DFT results

HISS gives Se_B (9-fold site) in Nb3B4 (space group No. 12) (1/20 substitution) a density of states within about 0.4 eV of the Fermi level of 0.267 states/eV per atom.
optB88-vdW predicts that Au substituting for Ni (next to 12 Ni) in Fe2Ni5 (space group R-3m) (20% Au) has a density of states within about 0.4 eV of the Fermi level of 1.167 states/eV per atom, a spin polarisation near the Fermi level of -50.24 %, a net spin moment of the cell of 7.5 μB and a largest spin moment on one atom of 2.573 μB.
TM gives Pt_Ir (site 2 of 2) in TaIr (space group No. 51) (1/12 substitution) a density of states within about 0.4 eV of the Fermi level of 0.740 states/eV per atom.
HSE06 gives Sc3Ru2Pt (space group No. 164) a density of states within about 0.4 eV of the Fermi level of 0.331 states/eV per atom.
r2SCAN gives Pt substituting for Pd (site 2 of 5) in Pd12AuSn3 (space group P4/mmm) (1 in 24) a density of states within about 0.4 eV of the Fermi level of 0.671 states/eV per atom.
LDA predicts that Zr_Ti (14-fold site) in Ti6Ga2C (space group No. 189) (1/18 substitution) has a density of states within about 0.4 eV of the Fermi level of 0.965 states/eV per atom.
TM predicts that HfZr3NbN5 (space group No. 107) has a density of states within about 0.4 eV of the Fermi level of 0.358 states/eV per atom.
r2SCAN predicts that Zn_Cu in Au2CuAlTe4 (space group No. 121) (1/4 substitution) has a density of states within about 0.4 eV of the Fermi level of 0.474 states/eV per atom.
PBEsol predicts that Ir substituting for Ti in 1T-TiTe2 (space group P-3m1) (1 in 9) has a density of states within about 0.4 eV of the Fermi level of 0.484 states/eV per atom.
HSE12 gives Al_B (6-fold site) in IrB3 (space group No. 194) (1/54 substitution) a density of states within about 0.4 eV of the Fermi level of 0.287 states/eV per atom.
BEEF-vdW gives Hg_In in Ca2Pt3InAl4 (space group No. 115) (1/4 substitution) a density of states within about 0.4 eV of the Fermi level of 0.489 states/eV per atom.
PBEsol gives neutral Si_Rh (5-fold site) in SrRh6Ge3Si (space group No. 187) (calculated in a cell of 33 atoms) a density of states within about 0.4 eV of the Fermi level of 0.398 states/eV per atom.
r2SCAN gives Ge_Pt (next to 11 Pt and 1 Ti) in TiPt8 (space group No. 139) (x_Ge = 4.17%) a density of states within about 0.4 eV of the Fermi level of 0.688 states/eV per atom.
r2SCAN+rVV10 gives neutral V_Au (site 3 of 5) in TaAu5 (space group No. 38) (calculated in a cell of 36 atoms) a density of states within about 0.4 eV of the Fermi level of 0.486 states/eV per atom.
PBEsol gives Au_Pd in Pd2NiZn (space group No. 225) (1/16 substitution) a density of states within about 0.4 eV of the Fermi level of 1.254 states/eV per atom, a spin polarisation near the Fermi level of -37.11 %, a net spin moment of the cell of 3.542 μB and a largest spin moment on one atom of 0.408 μB.
r2SCAN gives W_In in phi-AgIn2 (space group No. 140) (1/16 substitution) a density of states within about 0.4 eV of the Fermi level of 0.445 states/eV per atom.
PBEsol gives Ni_Ga in L12 Fe3Ga (space group No. 221) (1/8 substitution) a density of states within about 0.4 eV of the Fermi level of 0.862 states/eV per atom, a spin polarisation near the Fermi level of -4.32 %, a net spin moment of the cell of 54.12 μB and a largest spin moment on one atom of 2.294 μB.
PBEsol gives Fe_Ti in Hf3Zr2Ti2N7 (space group No. 12) (x_Fe = 25%) a density of states within about 0.4 eV of the Fermi level of 0.371 states/eV per atom, a spin polarisation near the Fermi level of -12.01 %, a net spin moment of the cell of 3.56 μB and a largest spin moment on one atom of 2.995 μB.
r2SCAN predicts that Au_Cu (site 3 of 4) in Co3Cu4 (space group No. 160) (x_Au = 6.25%) has a density of states within about 0.4 eV of the Fermi level of 0.545 states/eV per atom, a spin polarisation near the Fermi level of -48.35 %, a net spin moment of the cell of 21 μB and a largest spin moment on one atom of 1.857 μB.
r2SCAN predicts that Re_Ti in L12 TiRh3 (x_Re = 12.5%) has a density of states within about 0.4 eV of the Fermi level of 0.707 states/eV per atom.
r2SCAN gives neutral V_Mo in Rb2MoBr5I (space group No. 107) (calculated in a cell of 36 atoms) a density of states within about 0.4 eV of the Fermi level of 0.320 states/eV per atom, a spin polarisation near the Fermi level of 74.61 %, a net spin moment of the cell of 6.002 μB and a largest spin moment on one atom of 1.660 μB.
r2SCAN predicts that neutral Sb_i in Ge2SbSe3 (space group No. 2) (calculated in a cell of 36 atoms) has a density of states within about 0.4 eV of the Fermi level of 0.161 states/eV per atom.
BEEF-vdW predicts that a neutral C interstitial in CaCu12 (space group C2/m) (26-atom cell) has a density of states within about 0.4 eV of the Fermi level of 0.332 states/eV per atom.
PBEsol predicts that C_N (next to 1 Hf, 4 Ti and 1 Zr) in HfZrTi3N5 (space group No. 107) (x_C = 20%) has a density of states within about 0.4 eV of the Fermi level of 0.358 states/eV per atom.
AM05 gives ZrAuCu4 (space group F-43m) a density of states within about 0.4 eV of the Fermi level of 0.444 states/eV per atom.
r2SCAN+D3(BJ) gives neutral In_Cu in AgCu4In (space group No. 216) (calculated in a cell of 24 atoms) a density of states within about 0.4 eV of the Fermi level of 0.324 states/eV per atom.
PBEsol gives Bi_Mn in L12 MnPt3 (space group No. 221) (1/8 substitution) (remark: doubtful) a density of states within about 0.4 eV of the Fermi level of 0.753 states/eV per atom.
r2SCAN predicts that Ti2PdPt (space group No. 12) has a density of states within about 0.4 eV of the Fermi level of 0.973 states/eV per atom and an energy of mixing from TiPt and TiPd in the Pmma structure of -12.70 meV/atom.
HSE06 predicts that La2Pt3AgSn4 (space group No. 115) has a density of states within about 0.4 eV of the Fermi level of 0.355 states/eV per atom.
r2SCAN+SOC predicts that neutral Mo_W (site 2 of 2) in W3MoSi8 (space group No. 123) (calculated in a cell of 48 atoms) has a density of states within about 0.4 eV of the Fermi level of 0.102 states/eV per atom.
HSE06 gives Pb substituting for Mg (site 5 of 7) in Mg14ZrAl (space group Amm2) (1 in 28) a density of states within about 0.4 eV of the Fermi level of 0.402 states/eV per atom.
HSE06 predicts that Ca8Pd5AuZn2 (space group Fmm2) has a density of states within about 0.4 eV of the Fermi level of 0.371 states/eV per atom.